Calculated properties

the gas-phase reaction Ta(NtBu)Et3 → Ta(NtBu)HEt2 + C2H4 was studied in transition-state theory on CCSD(T)//PBE0-D3(BJ) (remark: not checked against measurements; the saddle lies below the separated products), where its log10 of the high-pressure-limit rate constant in s⁻¹ at 200 °C equals -0.6, its log10 of the high-pressure-limit rate constant in s⁻¹ at 300 °C equals 1.8 and its log10 of the high-pressure-limit rate constant in s⁻¹ at 400 °C equals 3.4.
Within transition-state theory on CCSD(T)//PBE0-D3(BJ), the gas-phase reaction Ge(iPr)4 → GeH(iPr)3 + propene (remark: not checked against measurements) is found to have a log10 of the high-pressure-limit rate constant in s⁻¹ at 200 °C of -28.5, a log10 of the high-pressure-limit rate constant in s⁻¹ at 300 °C of -21.0 and a log10 of the high-pressure-limit rate constant in s⁻¹ at 400 °C of -15.7.
the gas-phase reaction ZrCl3(NHMe) → ZrHCl3 + HN=CH2 was studied in transition-state theory on ωB97M-V//PBE0-D3(BJ) (remark: not checked against measurements; the saddle lies below the separated products), where its log10 of the high-pressure-limit rate constant in s⁻¹ at 200 °C equals -8.1, its log10 of the high-pressure-limit rate constant in s⁻¹ at 300 °C equals -3.9 and its log10 of the high-pressure-limit rate constant in s⁻¹ at 400 °C equals -1.3.
the gas-phase reaction TaF4(OEt) → TaHF4 + MeCHO was studied in transition-state theory on CCSD(T)//PBE0-D3(BJ) (remark: not checked against measurements; the saddle lies below the separated products), where its log10 of the high-pressure-limit rate constant in s⁻¹ at 200 °C equals -8.7, its log10 of the high-pressure-limit rate constant in s⁻¹ at 300 °C equals -4.8 and its log10 of the high-pressure-limit rate constant in s⁻¹ at 400 °C equals -2.1.
the gas-phase reaction GaMe2(NHiPr) → GaHMe2 + HN=CMe2 was studied in transition-state theory on ωB97M(2)//PBE0-D3(BJ) (remark: not checked against measurements), where its log10 of the high-pressure-limit rate constant in s⁻¹ at 200 °C equals -3.0, its log10 of the high-pressure-limit rate constant in s⁻¹ at 300 °C equals -0.2 and its log10 of the high-pressure-limit rate constant in s⁻¹ at 400 °C equals 1.9.
the gas-phase reaction SnH3Et → SnH4 + C2H4 was studied in transition-state theory on r2SCAN-D4//PBE0-D3(BJ) (remark: not checked against measurements), where its log10 of the high-pressure-limit rate constant in s⁻¹ at 200 °C equals -23.7, its log10 of the high-pressure-limit rate constant in s⁻¹ at 300 °C equals -17.3 and its log10 of the high-pressure-limit rate constant in s⁻¹ at 400 °C equals -12.7.
Within transition-state theory on r2SCAN-D4//PBE0-D3(BJ), the gas-phase reaction Mo(NMe2)4 → MoH(NMe2)3 + MeN=CH2 (remark: not checked against measurements; the saddle lies below the separated products; a ground state's spin is unsure; the products need a change of spin) is found to have a log10 of the high-pressure-limit rate constant in s⁻¹ at 200 °C of 2.3, a log10 of the high-pressure-limit rate constant in s⁻¹ at 300 °C of 4.7 and a log10 of the high-pressure-limit rate constant in s⁻¹ at 400 °C of 6.1.
Within transition-state theory on PBE0-D3(BJ), the gas-phase reaction SeH(OiPr) → SeH(OH) + propene (remark: not checked against measurements) is found to have a log10 of the high-pressure-limit rate constant in s⁻¹ at 200 °C of -11.1, a log10 of the high-pressure-limit rate constant in s⁻¹ at 300 °C of -6.8 and a log10 of the high-pressure-limit rate constant in s⁻¹ at 400 °C of -3.7.
the gas-phase reaction Zr(OiPr)4 → Zr(OH)(OiPr)3 + propene was studied in transition-state theory on r2SCAN-D4//PBE0-D3(BJ) (remark: not checked against measurements), where its log10 of the high-pressure-limit rate constant in s⁻¹ at 200 °C equals -13.9, its log10 of the high-pressure-limit rate constant in s⁻¹ at 300 °C equals -9.0 and its log10 of the high-pressure-limit rate constant in s⁻¹ at 400 °C equals -5.6.
Within transition-state theory on CCSD(T)//PBE0-D3(BJ), the gas-phase reaction BCl2(NMe2) → BHCl2 + MeN=CH2 (remark: not checked against measurements) is found to have a log10 of the high-pressure-limit rate constant in s⁻¹ at 200 °C of -17.2, a log10 of the high-pressure-limit rate constant in s⁻¹ at 300 °C of -11.8 and a log10 of the high-pressure-limit rate constant in s⁻¹ at 400 °C of -8.1.
Within transition-state theory on ωB97M(2)//PBE0-D3(BJ), the gas-phase reaction GeEtCl3 → GeHCl3 + C2H4 (remark: not checked against measurements) is found to have a log10 of the high-pressure-limit rate constant in s⁻¹ at 200 °C of -28.4, a log10 of the high-pressure-limit rate constant in s⁻¹ at 300 °C of -21.2 and a log10 of the high-pressure-limit rate constant in s⁻¹ at 400 °C of -16.1.
Within transition-state theory on CCSD(T)//PBE0-D3(BJ), the gas-phase reaction SiH3(SH) → SiH2 + H2S (remark: not checked against measurements; the saddle lies below the separated products) is found to have a log10 of the high-pressure-limit rate constant in s⁻¹ at 200 °C of -15.7, a log10 of the high-pressure-limit rate constant in s⁻¹ at 300 °C of -10.5 and a log10 of the high-pressure-limit rate constant in s⁻¹ at 400 °C of -6.9.